Simulation summary

Si(110), with one H on each top Si atom, then modified (added HF: 1.6 per nm²), recoil ejection of SiHF2 from the surface, kick along the outward normal to the group SiHF2 as a whole, which has 1 Si-Si bond to the surface and whose Si lies 0.91 Å below the highest atom, 1.25 nm² cell at 0 K, one trajectory after a recoil of 4.869 eV / r²SCAN molecular dynamics / largest displacement of any substrate atom when the SiHF2 fragment breaks free of the surface: 1.34 angstrom